With r²SCAN+rVV10, we obtain for dicobalt hexacarbonyl tert-butylacetylene adsorbed on α-cristobalite SiO2(101) with 4.9 Si-CH3 per nm² (molecular adsorption, coverage 0.61 nm⁻²) a deformation energy of the surface of 0.01 eV, a deformation energy of the adsorbate of 0.02 eV, an interaction energy of the deformed adsorbate and surface of -0.58 eV and a nonlocal dispersion term of the adsorption energy of -0.45 eV.
With r²SCAN+rVV10, we obtain for the 180° domain wall on (010) in polar orthorhombic (Pca21) ZrO2 (with the tetragonal pattern reversed and the polar layers shifted by half a cell, strained across the polar axis by 0% along a and -1.5% along b) (remark: not checked against measurements) a wall energy of 260.1 mJ/m², a barrier for the whole wall to move one step (with oxygen staying in its cation tetrahedron) of 419.2 mJ/m², a field that removes the barrier for the whole wall to move at 0 K (with oxygen staying in its cation tetrahedron) of 34 MV/cm, a change in polarization across the wall (with oxygen staying in its cation tetrahedron) of 113.4 μC/cm² and an expansion across the wall of 6 pm.
With a collision-limit estimate on r²SCAN-D4//PBE0-D3(BJ), we obtain for the gas-phase reaction Co(CO)2(NO)(NCMe) → Co(CO)(NO)(NCMe) + CO (NCMe: acetonitrile) (remark: not checked against measurements; the functionals disagree widely; the program warned about an electronic state) a log10 of an upper bound on the high-pressure rate constant in s⁻¹ (200 °C) of 0.4, a log10 of an upper bound on the high-pressure rate constant in s⁻¹ (300 °C) of 3.6 and a log10 of an upper bound on the high-pressure rate constant in s⁻¹ (400 °C) of 5.8.
With rev-vdW-DF2//r²SCAN+rVV10, we obtain for the reaction OH* + phenol → OPh* + H2O on a-Al2O3 (7.2 OH/nm²) (1.11 nm² surface unit cell) (remark: r2SCAN+rVV10 missed its lab check on barriers; includes a surface proton's move; one patch of a glass that a learned potential made; the slab has a lower form) an activation barrier (from the adsorbed state) of 0.82 eV.
With HSE06 (partly with r²SCAN force constants) + T-matrix and Boltzmann transport, we obtain for substitutional Bi in diamond-cubic Ge (+1 charge state, 1 × 10²⁰ defects per cm³, excluding phonon scattering by free carriers) (remark: the same calculation in r2SCAN missed its lab check on dopants that give free carriers) a lattice thermal conductivity at 200 K of 54.9 W/(m K), a lattice thermal conductivity at 400 K of 31.2 W/(m K) and a lattice thermal conductivity at 600 K of 22.0 W/(m K).
With r²SCAN-D4//ωB97X-D3(BJ), we obtain for the gas-phase dissociative electron attachment e⁻ + Pt(MeCp)Me → PtMe + MeCp⁻ (remark: not checked against measurements; a ground state's spin is unsure) a thermochemical threshold energy at 0 K of 1.08 eV.
Calculations on a short-circuited NiAl(110)/wurtzite AlN(0001)/NiAl(110) capacitor (film thickness 8 cation planes, CsCl-structured NiAl strained in-plane to match the film, atomically sharp interfaces, single-domain state) with RPBE on r²SCAN+rVV10 geometries (remark: the same calculation in r2SCAN+rVV10 missed its lab check; the electrode is strained by up to 6.0%; includes any change in the interface's bonding) yield a change in the electron barrier on polarization switching (pointing away from the electrode minus toward it) of -0.45 eV.
With DFT (PBEsol), we obtain for a 3-atom Cu cluster on bare hexagonal La2O3(0001) (best structure from the search, no reaction with the substrate) (remark: the same calculation in r2SCAN+rVV10 missed its lab check) a binding energy per atom against isolated adatoms (positive if bound) of 1.11 eV, an energy to detach one atom as an isolated adatom of 1.37 eV, an energy per atom relative to the bulk metal of 1.72 eV and a binding energy per atom against free atoms (positive if bound) of 2.36 eV.
Calculations on an unsupported (100) film with a thickness of 1.14 nm, made of Rh (Fm-3m) (6 layers of atoms, upper face decorated with ordered hydrogen adatoms at an areal density of 6.9 nm⁻²) with PBEsol on rescaled r²SCAN geometries (remark: this method missed its lab check on elements' work functions) yield a work function (mean of the top and bottom faces) of 5.34 eV.
With LAK on r²SCAN geometries, we obtain for an O atom (bonded to 2 In and 2 Zn at 2.06 to 2.17 Å) in amorphous phase of In-Ga-Zn-O with 1:1:2 cation stoichiometry (melt-quench model no. 2, without defects) (remark: such values missed their lab check; a learned potential made the glass; the sign means little, as η is near 1) a quadrupole coupling C_Q of ¹⁷O of -2.63 MHz.
Calculations on Pca2₁ HfO2 with 6.25% Be on cation sites, compensated by vacancies on 3.12% of O sites (no applied stress, Hf30Be2O62 quasirandom supercell (one configuration), homogeneous reversal via polar-spacer layer interchange) with HSE06 on r²SCAN+rVV10 geometries (remark: another path to the same state is lower) yield a calculated band gap (at the transition state) of 5.86 eV.
Calculations on an N atom (bonded to 4 Ga at 1.92 to 1.99 Å; 2.4 Å from the defect's centre; 6.0 Å into the GaN from the interface at the N face (000-1) of GaN) at interstitial H (charge -1; 4.6 Å into the GaN from the interface at the N face (000-1) of GaN) in a stack of slab of GaN with SiO2-covered polar faces with r²SCAN ΔSCF on HSE06 geometries (remark: atoms' shifts narrowly missed their lab check; one small model of the interface) yield a core-level N 1s binding-energy shift (relative to the same atom without the defect) of -0.53 eV.
With r²SCAN+rVV10, we obtain for the reaction O-H* + B2H6 → O-B2H5* + H2 on amorphous HfO2 with 6.7 OH per nm² (1.19 nm² cell) (remark: this method missed its lab check on barriers; a lower path may exist; one patch of a glass that a learned potential made; other bonds change too) an activation barrier (from the adsorbed state) of 0.77 eV, a transition-state energy (relative to the separated reactants) of 0.21 eV and a largest barrier from a minimum on the path itself of 1.12 eV.
With LAK on r²SCAN geometries, we obtain for a Zn atom (bonded to 4 O at 1.87 to 2.03 Å) in amorphous phase of In-Ga-Zn-O with 1:3:2 cation stoichiometry (melt-quench model no. 5, without defects) (remark: such values missed their lab check; a learned potential made the glass) a quadrupole coupling C_Q of ⁶⁷Zn of -16.6 MHz.
With DFT (PBEsol), we obtain for the [010]-oriented step edge on the aluminum-terminated (100) face of NiAl (Pm-3m) ((301) vicinal, 8.6 Å terraces, step height 1 layer, no reconstruction, 2nd-lowest-energy edge termination (PBEsol, midpoint μ), min. CN = 6 at Al, Al excess 0.5 atoms/period vs bulk + terraces) (remark: such dipoles came out smaller than the few measured ones) a step dipole moment per period (positive if it lowers the work function) of -0.120 D.
Calculations on the gas-phase oxidative addition Pt(CH3)2(cod) + SiH4 → PtH(SiH3)(CH3)2(cod) (cod: 1,5-cyclooctadiene) with PW6B95-D3(BJ)//ωB97X-D3(BJ) (remark: the same calculation in ωB97M-V missed its lab check on activation energies) yield an activation enthalpy at 298 K (from separated reactants, singlet path) of 60.2 kJ/mol.
With r²SCAN+rVV10, we obtain for Mg/Ta co-substituted wurtzite AlN with cation-site fractions of 25% Mg and 12.5% Ta ((0001) growth plane, +2% biaxial strain, disorder represented by a single quasi-random Al30Mg12Ta6N48 supercell) a mean Born effective charge of N (perpendicular to c) of -2.57 e and a mean Born effective charge of N (along c) of -2.83 e.
Calculations on the complexation reaction [WF5(OH)] + HF → [WF6(H2O)] in water with DLPNO-CCSD(T)/CBS//B3LYP-D4 plus ωB97M-V/SMD solvation with no outer waters (remark: not checked against measurements, and ωB97M-V/SMD's mean absolute error on binding constants is 8.1 log units) yield a log10 of the equilibrium constant at 25 °C of -5.1.
With DD-r²SCAN, we obtain for a vacant O site in hafnon (HfSiO4) (net magnetization 1 μB (q = +1), 0 μB (q = 0)) (remark: one charge is never the lowest (negative U); such values missed their lab check) a relaxation energy (charge +1, from the geometry of charge 0) of 1.51 eV, a Huang Rhys factor (charge +1, from the geometry of charge 0) of 43, an effective phonon energy (charge +1, along the +1/0 configuration coordinate) of 30 meV, a relaxation energy (charge 0, from the geometry of charge +1) of 1.51 eV, a Huang Rhys factor (charge 0, from the geometry of charge +1) of 41 and an effective phonon energy (charge 0, along the +1/0 configuration coordinate) of 32 meV.
With r²SCAN+rVV10, we obtain for zinc blende AlN co-doped with 8.33% Ca and 8.33% Ge on the cation sites (relaxed lattice parameters and positions (zero stress), one Al40Ca4Ge4N48 SQS, no configurational averaging) an effective coordination number of N of 3.8 and a mean bond length of N of 1.900 Å.
Calculations on Te on As's site at the Ga core of the 90° Shockley partial in GaAs (F-43m) (Burgers vector 1/6⟨112⟩, line along ⟨110⟩, glide plane (111), core structure: glide set, with the double-period reconstruction, one defect per 16.0 Å of line) with r2SCAN meta-GGA (remark: this method missed its lab check in Si; includes the potential of a charged line, which depends on the cell) yield a binding energy to the dislocation (positive if they attract, Fermi level 0.21 eV above the valence band) of 0.56 eV and a binding energy to the dislocation (positive if they attract, Fermi level 0.82 eV above the valence band) of 0.56 eV.
With r2SCAN meta-GGA, we obtain for the full screw dislocation in SiC (F-43m) (Burgers vector 1/2⟨110⟩, line along ⟨110⟩, core structure: glide set, reconstructed with a double period, dipole array with cores 15 Å apart) (remark: this method missed its lab check; the lowest core is split in two, so its energy depends on the cell) a core energy above that of the lowest structure in r2SCAN of 0.054 eV/Å.
With r2SCAN meta-GGA, we obtain for an O atom (bonded to 3 In and 1 Ga; 2.97 Å from the defect) at an O vacancy holding one H (charge +1; as H on metal; the missing O was bonded to 2 In and 2 Ga; nearest metals In at 2.0 Å, Ga at 2.3 Å, In at 2.3 Å, Ga at 2.4 Å and In at 2.9 Å) in amorphous phase of In-Ga-Zn-O with 3:2:1 cation stoichiometry (remark: such values missed their lab check; a learned potential made the glass) a quadrupole coupling C_Q of ¹⁷O of 1.97 MHz and a field-gradient asymmetry η of 0.76.
Calculations on the formation of [NbF6(H2O)]⁻ from [NbF5(H2O)2] and F⁻ in water with release of H2O with r²SCAN-D4/SMD//B3LYP-D4 with 12 explicit outer waters (remark: the same calculation in ωB97M-V/SMD missed its lab check; the method's mean absolute error on like measurements is 1.9 log units) yield a log10 of the binding constant at 25 °C of 4.0.